Simulation summary

(001) Pt₂Pd₂Sn surface (space group C2/m), 13.3 Å thin film by PBEsol → density of states within about 0.2 eV of the Fermi energy 0.756 states/eV per atom
(110) HfZr₄Zn surface (space group P4/mmm), 4.4 Å thin film by BEEF-vdW → density of states within about 0.2 eV of the Fermi energy 1.366 states/eV per atom